Calculated properties

rhombohedral PbMo$_6$S$_8$(01-12) (space group #148) by r2SCAN => γ$_{surf}$ 0.51 J/m²
Co2Ni3Zn4 (space group P2/m), (001) surface by RPBE => energy of hydrogen adsorption with the revised Perdew–Burke–Ernzerhof (RPBE) functional -0.42 eV
rhombohedral CaTi(BO$_3$)$_2$ (space group #148) by r2SCAN => magnetic moment per atom 0.00 Bohr magnetons per atom
tetragonal CaPd$_2$Si$_2$ (space group #139) by r2SCAN => theoretical density 5.90 g/cm^3, formation energy ΔE$_{cp}$ relative to the most competing phases -47 meV per atom, cohesion energy 4.74 eV atom⁻¹, DOS at the Fermi level 0.51 per eV per atom